Calculated properties

the step in which adsorbed CCHCHCHCHO and adsorbed O react to give adsorbed CCHCHCHCO and adsorbed OH on Rh(211) was studied in harmonic transition-state theory on rev-vdW-DF2 (remark: this method missed its lab check on barriers), where its log10 of the forward rate constant in s⁻¹ (200 °C, per site at unit coverages) equals -1.4, its log10 of the forward rate constant in s⁻¹ (300 °C, per site at unit coverages) equals 1.1, its log10 of the forward rate constant in s⁻¹ (400 °C, per site at unit coverages) equals 2.9 and its log10 of the backward rate constant in s⁻¹ (300 °C, per site at unit coverages) equals -2.7.
Within harmonic transition-state theory on r2SCAN+rVV10//rev-vdW-DF2, the decomposition of surface-bound CH3C(CH)OH to surface-bound CH3C(CH)O and hydrogen adatom on Ir(111) (remark: the same calculation in rev-vdW-DF2 missed its lab check on barriers) is found to have a log10 of the forward rate constant in s⁻¹ (200 °C) of 9.2, a log10 of the forward rate constant in s⁻¹ (300 °C) of 10.0, a log10 of the forward rate constant in s⁻¹ (400 °C) of 10.7 and a log10 of the backward rate constant in s⁻¹ (300 °C, per site at unit coverages) of 3.9.
the reaction Mo(CH2CHCH2)(CO)* → Mo(CH2CHCH2)* + CO* on Mo(321) was studied in harmonic transition-state theory on rev-vdW-DF2 (remark: this method missed its lab check on barriers; the saddle has no imaginary mode on a rigid slab), where its log10 of the forward rate constant in s⁻¹ (200 °C) equals 4.1, its log10 of the forward rate constant in s⁻¹ (300 °C) equals 5.6, its log10 of the forward rate constant in s⁻¹ (400 °C) equals 6.7 and its log10 of the backward rate constant in s⁻¹ (300 °C, per site at unit coverages) equals 8.5.
Within harmonic transition-state theory on rev-vdW-DF2, the reaction Ru(acac)2(CO)2* + O* → Ru(acac)2(CO)* + CO2* on Ru(0001) (acac: acetylacetonate) (remark: this method missed its lab check on barriers; only an estimate, as no saddle converged) is found to have a log10 of the forward rate constant in s⁻¹ (200 °C, per site at unit coverages) of -0.3, a log10 of the forward rate constant in s⁻¹ (300 °C, per site at unit coverages) of 2.0, a log10 of the forward rate constant in s⁻¹ (400 °C, per site at unit coverages) of 3.6 and a log10 of the backward rate constant in s⁻¹ (300 °C, per site at unit coverages) of 1.4.
Within harmonic transition-state theory on r2SCAN+rVV10//rev-vdW-DF2, ring ligand loss from adsorbed Ru(cyclo[CH2CHCHCHCHCH]) to give Ru* and cyclo[CH2CHCHCHCHCH]* on the Al termination of RuAl(100) (remark: the same calculation in rev-vdW-DF2 missed its lab check on barriers; DFT didn't follow the whole path) is found to have a log10 of the forward rate constant in s⁻¹ (200 °C) of -15.3, a log10 of the forward rate constant in s⁻¹ (300 °C) of -10.7, a log10 of the forward rate constant in s⁻¹ (400 °C) of -7.4 and a log10 of the backward rate constant in s⁻¹ (300 °C, per site at unit coverages) of 0.5.
Within harmonic transition-state theory on r2SCAN+rVV10//rev-vdW-DF2, the reaction Cu(acac)* → Cu(CH3C(O)CHC(CH2)O)* + H* on Cu(111) (acac: acetylacetonate) (remark: the same calculation in rev-vdW-DF2 missed its lab check on barriers) is found to have a log10 of the forward rate constant in s⁻¹ (200 °C) of 2.1, a log10 of the forward rate constant in s⁻¹ (300 °C) of 3.8, a log10 of the forward rate constant in s⁻¹ (400 °C) of 5.1 and a log10 of the backward rate constant in s⁻¹ (300 °C, per site at unit coverages) of 6.5.
the elementary step SiH2OH* → SiHOH* + H* on Si-terminated MoSi2(10-11) (hexagonal phase) was studied in harmonic transition-state theory on rev-vdW-DF2 (remark: this method missed its lab check on barriers; the surface itself rearranges; no saddle was found on the path), where its log10 of the forward rate constant in s⁻¹ (200 °C) equals 11.9, its log10 of the forward rate constant in s⁻¹ (300 °C) equals 12.4 and its log10 of the forward rate constant in s⁻¹ (400 °C) equals 12.7.
the reaction cyclo[CH2CH2CH2CH2CH]* → cyclo[CH2CH2CH2CHCH]* + H* on Al/Ni-terminated NiAl(110) was studied in harmonic transition-state theory on optB88-vdW//rev-vdW-DF2 (remark: the same calculation in rev-vdW-DF2 missed its lab check on barriers), where its log10 of the forward rate constant in s⁻¹ (200 °C) equals 6.2, its log10 of the forward rate constant in s⁻¹ (300 °C) equals 7.3, its log10 of the forward rate constant in s⁻¹ (400 °C) equals 8.2 and its log10 of the backward rate constant in s⁻¹ (300 °C, per site at unit coverages) equals 5.3.
Within harmonic transition-state theory on r2SCAN+rVV10//rev-vdW-DF2, CH3CHCH* ⟶ CH3CCH* + H* at the Si-terminated (011) facet of RhSi (MnP structure type, lattice constants b < a < c) (remark: the same calculation in rev-vdW-DF2 missed its lab check on barriers) is found to have a log10 of the forward rate constant in s⁻¹ (200 °C) of 2.5, a log10 of the forward rate constant in s⁻¹ (300 °C) of 4.2, a log10 of the forward rate constant in s⁻¹ (400 °C) of 5.4 and a log10 of the backward rate constant in s⁻¹ (300 °C, per site at unit coverages) of 4.9.
Within harmonic transition-state theory on optB88-vdW//rev-vdW-DF2, the reaction Ru(Me-amd)2(CO)* → Ru(Me-amd)2* + CO* on Ru/Si-terminated CsCl-type RuSi(110) (Me-amd: N,N'-dimethylacetamidinate) (remark: the same calculation in rev-vdW-DF2 missed its lab check on barriers) is found to have a log10 of the forward rate constant in s⁻¹ (200 °C) of 0.7, a log10 of the forward rate constant in s⁻¹ (300 °C) of 3.0, a log10 of the forward rate constant in s⁻¹ (400 °C) of 4.5 and a log10 of the backward rate constant in s⁻¹ (300 °C, per site at unit coverages) of -0.3.
Within harmonic transition-state theory on rev-vdW-DF2, the decomposition of adsorbed SiH2N(C(CH3)(NCH(CH3)2))(CH(CH3)2) to adsorbed SiHN(C(CH3)(NCH(CH3)2))(CH(CH3)2) and an adsorbed hydrogen atom on the Co/Si-terminated (100) surface of CoSi (remark: this method missed its lab check on barriers) is found to have a log10 of the forward rate constant in s⁻¹ (200 °C) of 10.7, a log10 of the forward rate constant in s⁻¹ (300 °C) of 11.1, a log10 of the forward rate constant in s⁻¹ (400 °C) of 11.4 and a log10 of the backward rate constant in s⁻¹ (300 °C, per site at unit coverages) of 12.3.
the step in which adsorbed CoCl2 and adsorbed Zn react to give adsorbed CoCl and adsorbed ZnCl on Co(0001) was studied in harmonic transition-state theory on rev-vdW-DF2 (remark: this method missed its lab check on barriers; the saddle is only one stage's, and another may be higher; DFT didn't follow the whole path; the saddle is mainly another motion than the bond's breaking), where its log10 of the forward rate constant in s⁻¹ (200 °C, per site at unit coverages) equals 8.5, its log10 of the forward rate constant in s⁻¹ (300 °C, per site at unit coverages) equals 9.2, its log10 of the forward rate constant in s⁻¹ (400 °C, per site at unit coverages) equals 9.8 and its log10 of the backward rate constant in s⁻¹ (300 °C, per site at unit coverages) equals 11.6.
Within harmonic transition-state theory on optB88-vdW//rev-vdW-DF2, the reaction Ni(iPr-dad)* → Ni(CH3CH(CH3)NCHCHNC(CH3)CH3)* + H* on Ni/Si-terminated NiSi(111) (iPr-dad: 1,4-diisopropyl-1,4-diazabutadiene) (remark: the same calculation in rev-vdW-DF2 missed its lab check on barriers; the barrier may be far too high, as the path may not begin at the reactant's lowest pose) is found to have a log10 of the forward rate constant in s⁻¹ (200 °C) of 4.3, a log10 of the forward rate constant in s⁻¹ (300 °C) of 5.8, a log10 of the forward rate constant in s⁻¹ (400 °C) of 6.8 and a log10 of the backward rate constant in s⁻¹ (300 °C, per site at unit coverages) of 5.3.
Within harmonic transition-state theory on RPBE//rev-vdW-DF2, SiBr3I(a) → SiBr2I(a) + Br(a) on the Si-terminated (112) face of the tetragonal polymorph of WSi2 (remark: an adsorbate has partly split; the barrier may be far too high, as the path may not begin at the reactant's lowest pose; the saddle is mainly another motion than the bond's breaking; the reactant is unbound in this method, so this means little) is found to have a log10 of the forward rate constant in s⁻¹ (200 °C) of 7.7, a log10 of the forward rate constant in s⁻¹ (300 °C) of 8.5 and a log10 of the forward rate constant in s⁻¹ (400 °C) of 9.1.
I atom transfer from adsorbed NbI4 to the Si-terminated NbSi2(10-12) surface, leaving NbI3* was studied in harmonic transition-state theory on rev-vdW-DF2 (remark: this method missed its lab check on barriers; the surface itself rearranges), where its log10 of the forward rate constant in s⁻¹ (200 °C) equals 10.4, its log10 of the forward rate constant in s⁻¹ (300 °C) equals 10.8, its log10 of the forward rate constant in s⁻¹ (400 °C) equals 11.1 and its log10 of the backward rate constant in s⁻¹ (300 °C, per site at unit coverages) equals 7.2.
Within harmonic transition-state theory on rev-vdW-DF2, the decomposition of surface-bound BHF to surface-bound BF and hydrogen adatom on W(110) (remark: this method missed its lab check on barriers) is found to have a log10 of the forward rate constant in s⁻¹ (200 °C) of 12.1, a log10 of the forward rate constant in s⁻¹ (300 °C) of 12.2, a log10 of the forward rate constant in s⁻¹ (400 °C) of 12.3 and a log10 of the backward rate constant in s⁻¹ (300 °C, per site at unit coverages) of 9.6.